Calculations on Zn2SrF6 (space group P-31m) with GW (G0W0 from r²SCAN) yield a theoretical band-gap energy of 9.20 eV.
With DFT-HSE06, we obtain for ZrAg2F6 (space group C2/c) a theoretical band-gap energy of 4.25 eV.
With DFT-HSE06, we obtain for Ba4AsH5 (space group C2/m) a theoretical band-gap energy of 1.83 eV.
Calculations on Rh6La3Sb2 (space group Im-3m) with DFT-r2SCAN yield a theoretical band-gap energy of 0.00 eV.